LaYAl₂O₆ (P2₁/c) | r2SCAN | depth of the hole polaron level 1.72 eV | hole self-trapping energy 0.53 eV
NaInP₂O₇ (P2₁/c) | r2SCAN | depth of the hole polaron level 2.41 eV | hole self-trapping energy 0.93 eV
KNa4Cl5 (R-3m) | r2SCAN | depth of the hole polaron level 3.02 eV | hole self-trapping energy 1.03 eV
BaPb₄Cl₁₀ (R3̄m) | r2SCAN+rVV10 | depth of the hole polaron level 2.34 eV | hole self-trapping energy 0.59 eV | activation energy for hole hopping 0.24 eV
Ba₃Tm₂O₅Cl₂ (I4/mmm) | r2SCAN | depth of the hole polaron level 1.78 eV | hole self-trapping energy 0.67 eV
Na3MoO4Cl (P4/nmm) | r2SCAN | depth of the hole polaron level 2.03 eV | hole self-trapping energy 0.86 eV
KAs₂F₇ (P2₁/c) | r2SCAN+rVV10 | depth of the hole polaron level 4.67 eV | hole self-trapping energy 2.19 eV
Mg7(HPO4)4(PO4)2 (P-1) | r2SCAN | depth of the hole polaron level 2.61 eV | hole self-trapping energy 1.08 eV
SrSbF₅ (Pbcm) | r2SCAN | depth of the hole polaron level 3.26 eV | hole self-trapping energy 1.43 eV
K₄Ti₂(PO₄)F₉ (P2₁/c) | r2SCAN | depth of the hole polaron level 3.10 eV | hole self-trapping energy 1.48 eV | activation energy for hole hopping 0.55 eV
Ra₂DyNbO₆ (Fm3̄m) | r2SCAN | depth of the hole polaron level 1.57 eV | hole self-trapping energy 0.49 eV
B1 lithium chloride | r2SCAN | depth of the hole polaron level 3.06 eV | hole self-trapping energy 1.05 eV